Calculations on trigonal ZrSi<sub>5</sub>C<sub>6</sub> in P3m1 with DFT-PBEsol yield a volume of 11.2 Å³ per atom.

Calculations on WC-type tantalum arsenide with DFT-PBE (remark: doubtful: it includes the strain energy of another functional's geometry) yield a formation energy of -0.53 eV per atom.

With HSE06@PBE, we obtain for triclinic Hf<sub>2</sub>ZrSi<sub>3</sub>N<sub>8</sub> in P1 a computed smallest direct gap of 4.011 eV.

Calculations on Hf3RuN4 in R-3m with vdW-DF-cx yield a computed band gap of 0.00 eV.

Calculations on monoclinic HfTaPd<sub>2</sub>Si<sub>4</sub> in Pm (under biaxial strain of +2% in the (100) plane, other dimensions fixed) with DFT (r2SCAN) yield a mean distance to the nearest neighbour of 2.521 Å, a shortest distance from Pd to its first shell of neighbours of 2.493 Å and a longest distance from Pd to its first shell of neighbours of 2.978 Å.

With SevenNet-0 (machine-learned potential), we obtain for monoclinic scandium tantalate in P2<sub>1</sub>/c (remark: without LO-TO splitting) a highest zone-center phonon frequency of 825 cm⁻¹.

With DFT-PBE, we obtain for orthorhombic ZrTi<sub>2</sub>VSi<sub>4</sub> in Pmm2 a formation energy of -0.46 eV per atom.

Calculations on trigonal KAgBr<sub>2</sub> in P-3m1 (biaxial ε<sub>∥</sub> = +1.5%, (0001) plane) with PBE+D3(BJ) yield a volume of 29.1 Å³ per atom.

With DFT-PBEsol, we obtain for cubic KNaGeF<sub>6</sub> in F-43m (biaxial ε<sub>∥</sub> = -1.5%, (001) plane) an energy relative to the unstrained cell of 2.467 meV/atom and a mean in-plane stress, positive in tension of -1.396 GPa.

Calculations on tetragonal KCdSb in P4/nmm (+1.5% axial strain in the [110] direction) with SevenNet-0+D3(BJ) (machine-learned potential) yield a lowest optical phonon at the zone centre (negative if imaginary) of 33.70 cm⁻¹.

Calculations on a sheet of nickel bromide (fixed NiCl<sub>2</sub> cell) with PW91+U yield a lowest optical phonon at the zone centre (negative if imaginary) of 99.09 cm⁻¹.

Calculations on monoclinic Cd<sub>3</sub>ZnCrO<sub>6</sub> in Cc with DFT (r2SCAN) yield a net magnetic moment of 0.18 μB per atom.